DFT results

compound  space group  case  method  density of states within about 0.4 eV of the Fermi level [states/eV per atom]
CoRhScSi₂  I4̄m2  neutral Rh-on-Co antisite defect (Rh_Co), 25-atom supercell  MS-B86bl  0.405